We ran DD-RSH-CAM on Er(Sb) in orthorhombic Sb2Se3 (Pnma) (4c site, 6-fold coordinated by selenium, average site–Se distance 2.95 Å) and found that its distance from the Er atom to its nearest neighbour, Se (charge +2) is 2.85 Å, its displacement of the Er atom from the lattice site (charge +2) is 0.71 Å, its distance from the Er atom to its nearest neighbour, Se (charge 0) is 2.86 Å, its displacement of the Er atom from the lattice site (charge 0) is 0.37 Å, its distance from the Er atom to its nearest neighbour, Se (charge -2) is 2.82 Å and its displacement of the Er atom from the lattice site (charge -2) is 0.35 Å.